BaMgP2O7 [P21/c] by r²SCAN => electron mass (at 8° from the normal to the ab plane) 0.47 m_e, electron mass (at 8° from a) 0.55 m_e, electron mass (along b) 0.56 m_e
Ti6Sn2N [Fm-3m] by r²SCAN => energy of formation -0.7 eV/atom
NaNpMoO6 [P-31c] by r²SCAN => site moments (Np) 1.49 μB, site moments (Mo) 0.30 μB, site moments (O) -0.06 μB
GeV4Se8 [Imm2] by r²SCAN => calculated band gap 0.0 eV
Sc2MnAg [P4/mmm] by r²SCAN => permittivity at 633 nm (ε1) -3.1, permittivity at 633 nm (ε2) 10
BaAgSi [P213] by r²SCAN => wavelength (dip in reflectance) 480 nm, reflectance (dip in reflectance) 47 %
FrLiCu2Cl4 [I222] by r2SCAN+rVV10 => electron density of states mass 0.59 m_e, effective density of conduction states at 300 K 1.1e+19 per cm³, distance to the next conduction band 1.03 eV, hole mass 2.1 m_e, hole density of states mass 2.0 m_e, effective density of valence states at 300 K 7.1e+19 per cm³
Rb6MgO4 [P63mc] by r²SCAN => mean Bader basin volume (Rb) 25.0 Å³, mean Bader basin volume (Mg) 5.4 Å³, mean Bader basin volume (O) 19.9 Å³
HfGa2 [I41/amd] by r²SCAN => states at the Fermi level 0.29 per eV per atom
Sr2Mg6Au3 [P-62m] by r²SCAN => calculated band gap with spin-orbit coupling 0.00 eV
YPt8 [I4/mmm] by r²SCAN => bulk modulus 227 GPa
Ti2MnIr2ZnAl2 [P-4m2] by r²SCAN => energy of formation -0.7 eV/atom
Sr2IrIn [Amm2] by r²SCAN => states at Fermi level with spin-orbit coupling 0.49 per eV per atom
MgCd(AsO4)F [C2/c] by HSE => calculated least direct gap 4.44 eV, calculated band gap with spin-orbit coupling 4.44 eV
Te2SO4F6 [P212121] by r²SCAN => gap slope with pressure -42.9 meV/GPa, calculated gap slope with log volume 0.57 eV, calculated least direct gap slope with log volume -0.15 eV, hydrostatic bulk modulus 13.3 GPa
Y2NiP2 [P63/mmc] by r²SCAN => mean interband ε2 from 800 to 2500 nm 12